compound; system; theory; rise of the OH (at 6.19 fs) [Å]; rise of the OH (at 13.62 fs) [Å]; rise of the OH (at 22.49 fs) [Å]; rise of the OH (at 35.99 fs) [Å]; rise of the OH (at 51.88 fs) [Å]; rise of the OH (at 72.88 fs) [Å]
H-capped Si0.5Ge0.5(100)-(2×1) surface (one H per dimer atom) to which 19.6 O per nm² have been added; recoil ejection of OH from the surface, kick along the outward normal to the group OH as a whole, which has 1 O-Si bond to the surface and whose O lies 1.43 Å below the highest atom, 1.22 nm² cell at 0 K, one trajectory after a recoil of 7.25 eV; r2SCAN molecular dynamics; 0.53; 1.05; 1.51; 2.03; 2.50; 3.01